{"compound": "monoclinic zirconia", "system": "nitrogen incorporated on the oxygen sublattice, charge 0, spin 1/2, on the O site with 3 Zr at a mean 2.09 Å, about C1 symmetry, nucleus: Zr with 6 O at 2.07 to 2.28 Å and 1 N at 2.12 Å, 2.12 Å from the atom with the most spin", "method": "r²SCAN on HSE06 geometries", "remark": "this charge is never the stable one; the isotropic part is numerically unsure by about 3 MHz; the isotropic part lacks core polarization; in a test radical the isotropic part was over 25% off the all-electron value", "⁹¹Zr isotropic hyperfine coupling constant [MHz]": 14.0}
{"compound": "ordered Hf₀.₅Zr₀.₅O₂", "space_group": "Pc, No. 7", "system": "oxygen vacancy, polar orthorhombic phase, Hf and Zr in alternate (001) planes, charge -1, spin 1/2, on the O site with 2 Hf and 2 Zr at a mean 2.19 Å, about C1 symmetry, nucleus: Zr with 6 O at 2.10 to 2.26 Å, 3.33 Å from the atom with the most spin", "method": "DD-PBE0 on HSE06 geometries", "remark": "hardly checked against measurements for such a metal; much of the isotropic part may be the PAW potential's error; the isotropic part is numerically unsure by about 3 MHz; the orbital term is left out, and may be large; the isotropic part lacks core polarization", "⁹¹Zr isotropic hyperfine coupling constant [MHz]": 27.3}